Relaxed structures from a DFT study of atomic Cl adsorbed on Si-terminated Mo3Si(110) precovered with 5.9 Si per nm²

They can include metastable forms and reference structures, such as a clean host or a free molecule. Learned potentials proposed many of the starting structures, and made any amorphous part.

A slab (Mo48Si32), relaxed in rev-vdW-DF2 with the first 32 atoms held:
80
Lattice="11.9807 0 0 -3.9936 11.2955 0 0 0 22.5" pbc="T T F"
Si 5.99 0 6
Si 9.984 1.412 6
Si 1.997 2.824 6
Si 5.99 4.236 6
Si -1.997 5.648 6
Si 1.997 7.06 6
Si 5.99 8.472 6
Si -1.997 9.884 6
Mo 0.499 0.706 6.865
Mo 3.494 0.706 6.865
Mo -0.499 3.53 6.865
Mo 8.486 3.53 6.865
Mo 4.493 6.354 6.865
Mo 7.488 6.354 6.865
Mo 0.499 9.178 6.865
Mo 3.494 9.178 6.865
Mo 7.987 0.706 7.729
Mo 5.99 2.118 7.729
Mo 3.994 3.53 7.729
Mo 1.997 4.942 7.729
Mo 0 6.354 7.729
Mo -1.997 7.766 7.729
Mo 7.987 9.178 7.729
Mo 5.99 10.589 7.729
Mo 1.498 2.118 8.594
Mo 10.483 2.118 8.594
Mo 6.489 4.942 8.594
Mo 9.485 4.942 8.594
Mo 2.496 7.766 8.594
Mo 5.491 7.766 8.594
Mo -1.498 10.589 8.594
Mo 1.498 10.589 8.594
Si 11.971 0.002 9.436
Si 3.984 1.398 9.447
Si 7.981 2.812 9.444
Si 7.984 7.071 9.442
Si 0.013 8.476 9.441
Si 3.995 9.881 9.415
Si -0.004 4.228 9.456
Si 3.998 5.654 9.457
Mo 6.519 0.745 10.339
Mo 5.466 3.454 10.308
Mo 2.553 3.575 10.287
Mo 1.448 6.296 10.283
Mo -1.466 6.415 10.303
Mo -2.529 9.138 10.312
Mo 9.44 0.652 10.356
Mo 6.522 9.244 10.352
Mo 1.977 0.694 11.139
Mo 0.003 2.12 11.138
Mo 9.967 3.523 11.135
Mo 7.994 4.95 11.127
Mo 6.006 6.351 11.13
Mo 3.999 7.759 11.147
Mo 2.001 9.183 11.133
Mo -0.015 10.58 11.121
Mo 4.431 2.045 12.11
Mo 0.484 4.862 12.098
Mo 3.509 5.016 12.097
Mo 8.412 7.732 12.093
Mo -0.428 7.818 12.084
Mo 4.393 10.433 12.063
Mo 7.524 10.71 12.117
Mo 7.602 2.167 12.165
Si 2.048 2.879 12.679
Si 5.898 4.111 12.745
Si -1.906 5.793 12.747
Si 1.949 6.999 12.678
Si 6.039 0.041 12.796
Si 9.995 1.363 12.795
Si 6.022 8.533 12.805
Si -2.075 9.803 12.779
Si 3.335 0.346 13.592
Si 8.588 3.956 13.628
Si 7.358 6.057 13.632
Si 4.906 6.436 13.639
Si 0.602 9.518 13.607
Si -0.944 3.499 13.66
Si 8.004 0.663 14.25
Si 6.01 10.567 14.26

A slab (Mo48Si32), relaxed in rev-vdW-DF2 with the first 32 atoms held:
80
Lattice="11.9807 0 0 -3.9936 11.2955 0 0 0 22.5" pbc="T T F"
Si 5.99 0 6
Si 9.984 1.412 6
Si 1.997 2.824 6
Si 5.99 4.236 6
Si -1.997 5.648 6
Si 1.997 7.06 6
Si 5.99 8.472 6
Si -1.997 9.884 6
Mo 0.499 0.706 6.865
Mo 3.494 0.706 6.865
Mo -0.499 3.53 6.865
Mo 8.486 3.53 6.865
Mo 4.493 6.354 6.865
Mo 7.488 6.354 6.865
Mo 0.499 9.178 6.865
Mo 3.494 9.178 6.865
Mo 7.987 0.706 7.729
Mo 5.99 2.118 7.729
Mo 3.994 3.53 7.729
Mo 1.997 4.942 7.729
Mo 0 6.354 7.729
Mo -1.997 7.766 7.729
Mo 7.987 9.178 7.729
Mo 5.99 10.589 7.729
Mo 1.498 2.118 8.594
Mo 10.483 2.118 8.594
Mo 6.489 4.942 8.594
Mo 9.485 4.942 8.594
Mo 2.496 7.766 8.594
Mo 5.491 7.766 8.594
Mo -1.498 10.589 8.594
Mo 1.498 10.589 8.594
Si -0.002 0.007 9.437
Si 3.985 1.4 9.449
Si -0.003 4.24 9.447
Si 3.993 5.646 9.443
Si 7.997 7.055 9.45
Si 0.007 8.478 9.427
Si 7.998 2.834 9.459
Si 3.982 9.877 9.452
Mo 9.448 0.646 10.308
Mo 6.525 0.764 10.278
Mo 5.442 3.476 10.304
Mo 2.525 3.571 10.315
Mo 1.466 6.309 10.33
Mo -1.44 6.424 10.337
Mo -2.531 9.137 10.31
Mo 6.516 9.232 10.303
Mo 1.976 0.691 11.127
Mo -0.004 2.115 11.134
Mo 7.984 4.943 11.148
Mo 5.998 6.361 11.13
Mo 3.991 7.745 11.129
Mo 1.99 9.17 11.138
Mo 0 10.593 11.137
Mo 9.994 3.545 11.162
Mo 4.461 2.018 12.112
Mo 7.518 2.169 12.077
Mo 0.427 4.866 12.141
Mo 3.539 5.005 12.09
Mo 8.454 7.708 12.086
Mo -0.4 7.901 12.102
Mo 4.399 10.521 12.104
Mo 7.529 10.639 12.085
Si 6.03 0.06 12.677
Si 9.886 1.28 12.756
Si 2.075 2.919 12.767
Si 5.915 4.115 12.757
Si -1.947 5.803 12.762
Si 1.956 6.992 12.786
Si 6.057 8.58 12.755
Si -2.044 9.815 12.781
Si 3.084 0.541 13.632
Si 0.592 1.062 13.617
Si -0.751 3.193 13.644
Si 8.701 3.793 13.629
Si 7.302 6.04 13.629
Si 4.808 6.562 13.617
Si 3.523 8.722 13.65
Si -0.038 6.448 14.221

A slab (ClMo48Si32), relaxed in rev-vdW-DF2 with the first 32 atoms held:
81
Lattice="11.9807 0 0 -3.9936 11.2955 0 0 0 22.5" pbc="T T F"
Si 5.99 0 6
Si 9.984 1.412 6
Si 1.997 2.824 6
Si 5.99 4.236 6
Si -1.997 5.648 6
Si 1.997 7.06 6
Si 5.99 8.472 6
Si -1.997 9.884 6
Mo 0.499 0.706 6.865
Mo 3.494 0.706 6.865
Mo -0.499 3.53 6.865
Mo 8.486 3.53 6.865
Mo 4.493 6.354 6.865
Mo 7.488 6.354 6.865
Mo 0.499 9.178 6.865
Mo 3.494 9.178 6.865
Mo 7.987 0.706 7.729
Mo 5.99 2.118 7.729
Mo 3.994 3.53 7.729
Mo 1.997 4.942 7.729
Mo 0 6.354 7.729
Mo -1.997 7.766 7.729
Mo 7.987 9.178 7.729
Mo 5.99 10.589 7.729
Mo 1.498 2.118 8.594
Mo 10.483 2.118 8.594
Mo 6.489 4.942 8.594
Mo 9.485 4.942 8.594
Mo 2.496 7.766 8.594
Mo 5.491 7.766 8.594
Mo -1.498 10.589 8.594
Mo 1.498 10.589 8.594
Si 3.997 5.654 9.448
Si 0.006 8.477 9.443
Si 3.987 9.878 9.437
Si 0.004 0.011 9.458
Si 3.987 1.411 9.452
Si 8 2.83 9.45
Si -0.007 4.229 9.455
Si 7.984 7.056 9.451
Mo 9.449 0.655 10.289
Mo 6.529 0.76 10.301
Mo 5.465 3.485 10.308
Mo 2.52 3.588 10.309
Mo 1.443 6.275 10.316
Mo -1.455 6.402 10.302
Mo -2.528 9.134 10.307
Mo 6.521 9.232 10.309
Mo 1.995 0.706 11.143
Mo 0.001 2.133 11.145
Mo 9.995 3.535 11.144
Mo 7.984 4.936 11.135
Mo 5.997 6.359 11.142
Mo 3.994 7.765 11.128
Mo 1.99 9.175 11.13
Mo -0.001 10.596 11.139
Mo 4.457 2.067 12.086
Mo 7.535 2.199 12.1
Mo 3.577 4.998 12.081
Mo 8.415 7.728 12.089
Mo -0.465 7.854 12.077
Mo 4.43 10.498 12.06
Mo 7.558 10.653 12.101
Mo 0.467 4.888 12.206
Si 9.867 1.227 12.73
Si -1.963 5.801 12.737
Si 1.941 6.966 12.731
Si 6.066 0.117 12.755
Si 2.108 2.9 12.758
Si 5.942 4.154 12.782
Si 6.045 8.572 12.776
Si -2.06 9.798 12.779
Si 3.343 0.376 13.634
Si 7.427 5.97 13.643
Si 4.553 6.75 13.631
Si 3.245 8.93 13.633
Si 0.771 9.435 13.626
Si 0.576 1.106 13.656
Si -0.808 3.153 13.699
Si 8.799 3.762 13.653
Cl 0.282 4.665 14.943

A slab (ClMo48Si32), relaxed in rev-vdW-DF2 with the first 32 atoms held:
81
Lattice="11.9807 0 0 -3.9936 11.2955 0 0 0 22.5" pbc="T T F"
Si 5.99 0 6
Si 9.984 1.412 6
Si 1.997 2.824 6
Si 5.99 4.236 6
Si -1.997 5.648 6
Si 1.997 7.06 6
Si 5.99 8.472 6
Si -1.997 9.884 6
Mo 0.499 0.706 6.865
Mo 3.494 0.706 6.865
Mo -0.499 3.53 6.865
Mo 8.486 3.53 6.865
Mo 4.493 6.354 6.865
Mo 7.488 6.354 6.865
Mo 0.499 9.178 6.865
Mo 3.494 9.178 6.865
Mo 7.987 0.706 7.729
Mo 5.99 2.118 7.729
Mo 3.994 3.53 7.729
Mo 1.997 4.942 7.729
Mo 0 6.354 7.729
Mo -1.997 7.766 7.729
Mo 7.987 9.178 7.729
Mo 5.99 10.589 7.729
Mo 1.498 2.118 8.594
Mo 10.483 2.118 8.594
Mo 6.489 4.942 8.594
Mo 9.485 4.942 8.594
Mo 2.496 7.766 8.594
Mo 5.491 7.766 8.594
Mo -1.498 10.589 8.594
Mo 1.498 10.589 8.594
Si 3.997 1.395 9.443
Si 7.995 2.822 9.446
Si 0.005 4.235 9.437
Si 3.988 5.649 9.438
Si 7.979 7.062 9.446
Si -0.004 8.488 9.444
Si 11.974 0.01 9.458
Si 4 9.874 9.456
Mo 9.45 0.643 10.334
Mo 6.558 0.728 10.315
Mo 5.463 3.464 10.288
Mo 2.538 3.563 10.304
Mo 1.456 6.32 10.303
Mo -1.469 6.42 10.289
Mo -2.564 9.155 10.315
Mo 6.524 9.241 10.333
Mo 1.997 0.71 11.148
Mo 0.017 2.135 11.127
Mo 9.997 3.56 11.111
Mo 7.987 4.942 11.129
Mo 5.977 6.323 11.11
Mo 3.977 7.751 11.128
Mo 1.996 9.176 11.148
Mo -0.001 10.59 11.137
Mo 4.462 2.046 12.076
Mo 7.565 2.179 12.104
Mo 0.485 4.862 12.067
Mo 3.509 5.023 12.068
Mo 8.407 7.707 12.105
Mo -0.468 7.838 12.077
Mo 4.497 10.427 12.202
Mo 7.485 10.752 12.201
Si 9.933 1.5 12.725
Si 5.892 4.118 12.732
Si -1.898 5.767 12.734
Si 6.041 8.383 12.724
Si 6.106 0.111 12.762
Si 2.085 2.921 12.774
Si 1.909 6.964 12.774
Si -2.111 9.773 12.762
Si 3.405 0.369 13.633
Si 8.636 3.877 13.631
Si 7.339 6.007 13.63
Si 0.59 9.514 13.633
Si 0.979 0.904 13.664
Si -0.863 3.458 13.661
Si 4.858 6.428 13.663
Si 3.018 8.978 13.665
Cl 5.987 10.593 14.385

A slab (ClMo48Si32), relaxed in rev-vdW-DF2 with the first 32 atoms held:
81
Lattice="11.9807 0 0 -3.9936 11.2955 0 0 0 22.5" pbc="T T F"
Si 5.99 0 6
Si 9.984 1.412 6
Si 1.997 2.824 6
Si 5.99 4.236 6
Si -1.997 5.648 6
Si 1.997 7.06 6
Si 5.99 8.472 6
Si -1.997 9.884 6
Mo 0.499 0.706 6.865
Mo 3.494 0.706 6.865
Mo -0.499 3.53 6.865
Mo 8.486 3.53 6.865
Mo 4.493 6.354 6.865
Mo 7.488 6.354 6.865
Mo 0.499 9.178 6.865
Mo 3.494 9.178 6.865
Mo 7.987 0.706 7.729
Mo 5.99 2.118 7.729
Mo 3.994 3.53 7.729
Mo 1.997 4.942 7.729
Mo 0 6.354 7.729
Mo -1.997 7.766 7.729
Mo 7.987 9.178 7.729
Mo 5.99 10.589 7.729
Mo 1.498 2.118 8.594
Mo 10.483 2.118 8.594
Mo 6.489 4.942 8.594
Mo 9.485 4.942 8.594
Mo 2.496 7.766 8.594
Mo 5.491 7.766 8.594
Mo -1.498 10.589 8.594
Mo 1.498 10.589 8.594
Si 7.996 2.827 9.45
Si 3.993 5.657 9.449
Si 7.991 7.065 9.426
Si 0.004 0.001 9.451
Si 3.988 1.404 9.452
Si -0.004 4.231 9.46
Si 0 8.476 9.451
Si 3.99 9.878 9.46
Mo 9.447 0.664 10.319
Mo 6.529 0.767 10.311
Mo 5.45 3.471 10.302
Mo 2.541 3.587 10.311
Mo 1.47 6.304 10.319
Mo -1.469 6.4 10.306
Mo -2.536 9.12 10.3
Mo 6.523 9.22 10.306
Mo 2.001 0.711 11.141
Mo -0.005 2.111 11.134
Mo 7.98 4.948 11.086
Mo 5.999 6.35 11.087
Mo 1.992 9.171 11.135
Mo 0.004 10.595 11.141
Mo 9.982 3.535 11.154
Mo 3.998 7.766 11.154
Mo 4.457 2.068 12.109
Mo 7.575 2.19 12.113
Mo 0.44 4.893 12.103
Mo 3.533 5.047 12.113
Mo 8.392 7.633 12.092
Mo -0.457 7.82 12.085
Mo 4.466 10.518 12.103
Mo 7.525 10.647 12.085
Si 5.943 4.17 12.716
Si -2.108 9.726 12.741
Si 6.089 0.111 12.759
Si 9.947 1.318 12.793
Si 2.069 2.953 12.758
Si -1.96 5.742 12.766
Si 1.92 6.992 12.794
Si 6.067 8.539 12.765
Si 3.275 0.396 13.623
Si 0.803 0.914 13.621
Si -0.531 3.119 13.643
Si 8.412 4.043 13.637
Si 4.996 6.458 13.637
Si 3.121 9.007 13.643
Si 0.595 9.533 13.621
Si 7.426 6.272 14.072
Cl 7.811 6.819 16.08

A slab (ClMo48Si32), relaxed in rev-vdW-DF2 with the first 32 atoms held:
81
Lattice="11.9807 0 0 -3.9936 11.2955 0 0 0 22.5" pbc="T T F"
Si 5.99 0 6
Si 9.984 1.412 6
Si 1.997 2.824 6
Si 5.99 4.236 6
Si -1.997 5.648 6
Si 1.997 7.06 6
Si 5.99 8.472 6
Si -1.997 9.884 6
Mo 0.499 0.706 6.865
Mo 3.494 0.706 6.865
Mo -0.499 3.53 6.865
Mo 8.486 3.53 6.865
Mo 4.493 6.354 6.865
Mo 7.488 6.354 6.865
Mo 0.499 9.178 6.865
Mo 3.494 9.178 6.865
Mo 7.987 0.706 7.729
Mo 5.99 2.118 7.729
Mo 3.994 3.53 7.729
Mo 1.997 4.942 7.729
Mo 0 6.354 7.729
Mo -1.997 7.766 7.729
Mo 7.987 9.178 7.729
Mo 5.99 10.589 7.729
Mo 1.498 2.118 8.594
Mo 10.483 2.118 8.594
Mo 6.489 4.942 8.594
Mo 9.485 4.942 8.594
Mo 2.496 7.766 8.594
Mo 5.491 7.766 8.594
Mo -1.498 10.589 8.594
Mo 1.498 10.589 8.594
Si 7.993 2.832 9.449
Si 7.986 7.055 9.441
Si 0 8.48 9.437
Si 3.998 9.878 9.446
Si 0 0.008 9.456
Si 3.987 1.402 9.452
Si 0.003 4.235 9.456
Si 3.997 5.66 9.454
Mo 9.444 0.657 10.299
Mo 6.534 0.757 10.299
Mo 5.446 3.48 10.306
Mo 2.54 3.583 10.309
Mo 1.468 6.315 10.326
Mo -1.46 6.405 10.293
Mo -2.533 9.13 10.302
Mo 6.515 9.223 10.317
Mo 1.996 0.707 11.147
Mo 0.004 2.126 11.142
Mo 9.99 3.534 11.143
Mo 7.987 4.938 11.131
Mo 6 6.36 11.128
Mo 3.985 7.771 11.142
Mo 1.995 9.183 11.086
Mo 0 10.592 11.142
Mo 4.439 2.058 12.103
Mo 7.548 2.168 12.093
Mo 0.475 4.887 12.098
Mo 3.512 5.051 12.104
Mo 8.442 7.703 12.086
Mo -0.46 7.837 12.072
Mo 4.419 10.447 12.102
Mo 7.509 10.659 12.088
Si 6.078 0.101 12.745
Si 5.907 4.121 12.745
Si -1.902 5.764 12.75
Si 9.897 1.279 12.753
Si 2.073 2.936 12.774
Si 1.928 7.053 12.804
Si 6.049 8.536 12.79
Si -2.1 9.782 12.761
Si 3.271 0.389 13.641
Si 0.72 0.995 13.632
Si -0.743 3.252 13.63
Si 8.709 3.828 13.627
Si 7.415 5.988 13.624
Si 4.953 6.444 13.634
Si 0.644 9.495 13.61
Si 3.087 9.135 13.791
Cl 3.581 8.928 15.848

A slab (Mo48Si32), relaxed in rev-vdW-DF2 with the first 32 atoms held:
80
Lattice="11.9807 0 0 -3.9936 11.2955 0 0 0 22.5" pbc="T T F"
Si 5.99 0 6
Si 9.984 1.412 6
Si 1.997 2.824 6
Si 5.99 4.236 6
Si -1.997 5.648 6
Si 1.997 7.06 6
Si 5.99 8.472 6
Si -1.997 9.884 6
Mo 0.499 0.706 6.865
Mo 3.494 0.706 6.865
Mo -0.499 3.53 6.865
Mo 8.486 3.53 6.865
Mo 4.493 6.354 6.865
Mo 7.488 6.354 6.865
Mo 0.499 9.178 6.865
Mo 3.494 9.178 6.865
Mo 7.987 0.706 7.729
Mo 5.99 2.118 7.729
Mo 3.994 3.53 7.729
Mo 1.997 4.942 7.729
Mo 0 6.354 7.729
Mo -1.997 7.766 7.729
Mo 7.987 9.178 7.729
Mo 5.99 10.589 7.729
Mo 1.498 2.118 8.594
Mo 10.483 2.118 8.594
Mo 6.489 4.942 8.594
Mo 9.485 4.942 8.594
Mo 2.496 7.766 8.594
Mo 5.491 7.766 8.594
Mo -1.498 10.589 8.594
Mo 1.498 10.589 8.594
Si 0.006 0.009 9.448
Si 3.988 1.404 9.448
Si 7.993 2.833 9.448
Si -0.006 4.228 9.448
Si 4 5.656 9.448
Si 7.981 7.051 9.448
Si 0.006 8.48 9.448
Si 3.988 9.876 9.448
Mo 9.448 0.654 10.304
Mo 6.526 0.758 10.304
Mo 5.454 3.478 10.304
Mo 2.533 3.582 10.304
Mo 1.461 6.302 10.304
Mo -1.461 6.406 10.304
Mo -2.533 9.126 10.304
Mo 6.526 9.229 10.304
Mo 1.997 0.706 11.14
Mo 0 2.119 11.139
Mo 9.984 3.53 11.139
Mo 7.987 4.942 11.14
Mo 5.99 6.354 11.14
Mo 3.994 7.766 11.139
Mo 1.997 9.178 11.139
Mo 0 10.59 11.14
Mo 4.447 2.054 12.092
Mo 7.534 2.183 12.091
Mo 0.454 4.878 12.091
Mo 3.54 5.007 12.091
Mo 8.441 7.701 12.091
Mo -0.453 7.83 12.09
Mo 4.448 10.526 12.091
Mo 7.533 10.655 12.09
Si 6.065 0.105 12.763
Si 9.91 1.308 12.763
Si 2.071 2.93 12.763
Si 5.916 4.131 12.764
Si -1.923 5.753 12.763
Si 1.923 6.956 12.763
Si 6.065 8.577 12.763
Si -2.072 9.778 12.764
Si 3.279 0.401 13.627
Si 0.714 1.01 13.626
Si -0.71 3.225 13.627
Si 8.703 3.833 13.627
Si 7.272 6.049 13.627
Si 4.707 6.659 13.627
Si 3.278 8.877 13.627
Si 0.714 9.481 13.626
